Computed values

| crystal | system | functional | remark | q_Bader of the reacting La atom at the transition state [e] | q_Bader of the reacting S atom at the transition state [e] | q_Bader of the reacting Mo atom at the transition state [e] | q_Bader of the reacting Cl atom at the transition state [e] |
|---|---|---|---|---|---|---|---|
| hexagonal La₂O₃(0001) surface with a hydroxyl density of 10.0 OH/nm² | reaction [C4H9S]* + MoCl5 → Cl* + [C4H9S]MoCl4 at a full inhibitor layer of butanethiol (bound by BuSH + OH* → C4H9S* + H2O; 5.8 per nm²), A = 1.20 nm² per cell | r2SCAN+rVV10 | an unconfirmed saddle; the slab has a lower form; the surface has many forms, and lower ones may exist | 2.09 | -0.67 | 1.85 | -0.66 |